{"formula": "adsorbate-free Mo(110) paired with beta-Si3N4(0001) having 6.0 OH and 6.0 NH per square nanometre", "case": "initial uptake of MoCl5 after the inhibitor aniline (100 Pa; a layer with a one-molecule gap in each cell wherever it stays), precursor at 10 Pa", "xc": "transition-state theory on rev-vdW-DF2//r²SCAN+rVV10 (no better than guessing on published processes)", "remark": "this method missed its lab check on sticking probabilities; first steps on ideal surfaces, not a film's selectivity; the slab has a lower form; this approach missed its lab check on selectivity; uptake on Mo(110) may be too high; uptake on hydroxylated Si3N4 may be too high", "log₁₀ of the uptake-rate ratio of Mo(110) to hydroxylated Si3N4 at 250 °C": 6.5, "log₁₀ of the uptake-rate ratio of Mo(110) to hydroxylated Si3N4 at 400 °C": 6.0, "log₁₀ of the uptake-rate ratio of Mo(110) to hydroxylated Si3N4 at 550 °C": 5.7}